First-principles data

- BaPdGe3 (I4mm): r2SCAN+rVV10 net magnetic moment 0.00 μB per atom
- Na4Mg3Sb2O10 (P-1): DFT-r2SCAN net magnetic moment 0.00 μB per atom
- cubic double perovskite lead scandium antimonate: DFT-r2SCAN net magnetic moment 0.00 μB per atom
- NaSbSe2 (C2/c): r2SCAN+rVV10 net magnetic moment 0.00 μB per atom
- CaNiF6 (R-3): DFT-r2SCAN net magnetic moment 0.00 μB per atom
- K2PtCl4 (potassium chloroplatinite) (P4/mmm): r2SCAN+rVV10 net magnetic moment 0.00 μB per atom
- Mg3ZnTe4 (P-43m): BEEF-vdW net magnetic moment 0.00 μB per atom
- LuRu (Pm-3m): DFT-PBE net magnetic moment 0.00 μB per atom
- Zr3Nb2Ga4 (P63/mcm): DFT-r2SCAN net magnetic moment 0.00 μB per atom
- IrB2 (iridium diboride) (Pmmn): r2SCAN+rVV10 net magnetic moment 0.00 μB per atom
- Na2HfCl6 (sodium hexachlorohafnate) (R-3): r2SCAN+rVV10 net magnetic moment 0.00 μB per atom
- Zn3Te2Br2 (Cm): r2SCAN+rVV10 net magnetic moment 0.00 μB per atom
- BN (boron nitride) (Fmm2): r2SCAN+rVV10 net magnetic moment 0.00 μB per atom
- RbSnTeCl (Pmm2): DFT-HSE06 net magnetic moment 0.00 μB per atom
- HfAs2 (hafnium diarsenide) (Pnma): DFT-r2SCAN net magnetic moment 0.00 μB per atom
- Pd2B (Pnnm): r2SCAN+rVV10 net magnetic moment 0.00 μB per atom
- Sr3Rh4Pb4 (I4/mmm): DFT-PBE net magnetic moment 0.00 μB per atom
- Ti2Pt3Al8 (P4/mmm): DFT-r2SCAN net magnetic moment 0.00 μB per atom
- AlHF2 (Cc): r2SCAN+rVV10 net magnetic moment 0.00 μB per atom
- Nd4Ni2PbSb3 (Amm2): DFT-r2SCAN (remark: 4f moments left out) net magnetic moment 0.00 μB per atom
- Li2OsO5 (R32): DFT-r2SCAN net magnetic moment 0.00 μB per atom
- YRu2Si2 (I4/mmm): DFT-PBE net magnetic moment 0.00 μB per atom
- eta2-CuAl (C2/m): DFT-r2SCAN net magnetic moment 0.00 μB per atom
- CaPdCd (Pnma): DFT-r2SCAN net magnetic moment 0.00 μB per atom